First-principles data

- monoclinic ZnCuNi2 (space group C2/m, #12), at the lattice parameters of Ir2CuZn: DFT (r2SCAN) calculated energy band gap 0.00 eV
- tetragonal Al4Ru5Mo (space group P4/mmm, #123): vdW-DF3-opt2 calculated energy band gap 0.00 eV
- orthorhombic Cd2BeO3 (space group Imm2, #44): hybrid DFT (HSE06) calculated energy band gap 1.95 eV
- 27R-SiC (space group R3m, #160), +1% uniaxial deformation along [0001]: GFN1-xTB (tight binding) elastic strain energy 1.481 meV per atom, uniaxial stress σ (positive in tension) 4.189 GPa
- hexagonal AuMgAs (space group P63mc, #186): MS-B86bl E_form -0.40 eV/atom
- trigonal SnTiZrSe6 (space group P3m1, #156), uniaxial [0001] strain of +1.5%, laterally clamped: DFT (LDA) density of states N(E) averaged over approximately E_F ± 0.2 eV 0.125 states/eV per atom
- PtSeBr2 (space group P21/m): rev-vdW-DF2 lowest optical-branch frequency at the BZ center (negative for an imaginary mode) 47.66 1/cm
- monoclinic Ba2N2I (space group C2/c, #15): PBEsol+D3(BJ) calculated energy band gap 0.00 eV
- hexagonal Pt6TiSi4 (space group P-6m2, #187): DFT (r2SCAN) crystal density 13.38 g/cm³, mean distance to the closest neighbouring atom 2.435 Å, a 7.207 Å, unit-cell edge length c 3.673 Å, mean bond length between the Ti site and its 12 nearest neighbours 2.956 Å
- monoclinic SnZnNa2STe3 (space group Cm, #8), at the lattice parameters of Ag2ZnSnSTe3: DFT-PBEsol (remark: without LO-TO splitting) highest phonon wavenumber at q = 0 (without LO–TO splitting) 330 1/cm
- hexagonal FeVSb (space group P63/mmc, #194): PBEsol+DMFT largest paramagnetic-state d-shell local moment at long times 0.672 μB, largest instantaneous d-shell magnetic moment 2.024 μB, quasiparticle mass enhancement 1.699
- monoclinic Bi3Sr6IBr2 (space group C2/m, #12): PET-OMat-S (machine-learned potential) E_form -1.34 eV/atom
- tetragonal SnPt5Si (space group P4/mmm, #123): DFT-PBEsol intrinsic resistivity at 300 K 17.1 μΩ-cm
- CdHgSeS (space group Cc): DFT (r2SCAN) directionally averaged hole effective mass (harmonic mean) 0.129 m_e, highest Gamma-point phonon wavenumber of the calculated cell 272.0 1/cm, ΔH_mix relative to CdHgSe2 (I-42d) and CdHgS2 (I-42d) 2.587 meV per atom
- orthorhombic TaY3O7 (space group C2221, #20): DFT-PBEsol static dielectric constant κ 23.3
- HfTiZr2N (space group Pmmm): DFT (LDA) mean atomic volume 16.5 Å³ per atom
- AuIn3P2Se2 (space group P-4m2): hybrid DFT (HSE06) calculated direct gap E_g,dir 0.255 eV
- rock-salt PbTe, +3.6% uniaxial deformation along [111]: DFT-PBEsol lowest optical-branch frequency at the BZ center (negative for an imaginary mode) 21.50 1/cm
- hexagonal RhAu (space group P-6m2, #187), at the lattice parameters of IrRh: DFT-PBEsol lowest optical-branch frequency at the BZ center (negative for an imaginary mode) 94.33 1/cm
- rhombohedral CuCaF6 (space group R-3, #148), (0001) in-plane biaxial strain of +1.6%, no out-of-plane cell relaxation: DFT (r2SCAN) calculated energy band gap 0.00 eV
- orthorhombic GaAu3La2 (space group Pmm2, #25), at the lattice parameters of Sr2Au3Ga: PET-OMAD-S (machine-learned potential) lowest optical-branch frequency at the BZ center (negative for an imaginary mode) 39.56 1/cm
- orthorhombic PdSr2O4 (space group Cmmm, #65): CAM-B3LYP calculated direct gap E_g,dir 5.877 eV
- anti-rutile Ti2N, +0.75% uniaxial deformation along [110]: DFT-PBEsol (remark: without LO-TO splitting) highest phonon wavenumber at q = 0 (without LO–TO splitting) 657 1/cm
- hexagonal Y2O2S: MVS calculated direct gap E_g,dir 3.981 eV
- Be2CdSe2Te (space group Cmc21): DFT (r2SCAN) lowest optical-branch frequency at the BZ center (negative for an imaginary mode) 50.56 1/cm, mean electronic dielectric constant ε_∞ 6.592, long-wavelength refractive index n_∞ averaged over polarisation directions 2.568
- tetragonal SnNiIn (space group P4/nmm, #129): DFT (r2SCAN) crystal density 8.346 g/cm³, mean distance to the closest neighbouring atom 2.696 Å, a 4.384 Å, unit-cell edge length c 6.050 Å, mean bond length between the In site and its 9 nearest neighbours 2.912 Å
- rhombohedral AlInSc2N4 (space group R-3m, #166): HLE17 directionally averaged hole effective mass (harmonic mean) 0.721 m_e
- Hg4Zn2S3Se3 (space group P3m1), -1.5% biaxial strain in the (0001) plane: DFT (r2SCAN) lowest optical-branch frequency at the BZ center (negative for an imaginary mode) 14.18 1/cm
- B4PAs2Sb (space group R3m), -0.5% biaxial strain in the (11-20) plane: GFN1-xTB (tight binding) elastic strain energy 0.764 meV per atom, average in-plane stress (σ_xx + σ_yy)/2 (tensile > 0) -1.815 GPa
- tetragonal Cr2Ba2OSe2F2 (space group I4/mmm, #139): DFT-PBEsol (remark: not the ground state) lowest optical-branch frequency at the BZ center (negative for an imaginary mode) 73.93 1/cm
- orthorhombic CGeSi6 (space group Amm2, #38): MS2 calculated energy band gap 0.00 eV
- tetragonal NiPtCo2Mo2 (space group P4/mmm, #123): hybrid DFT (HSE06) calculated energy band gap 0.00 eV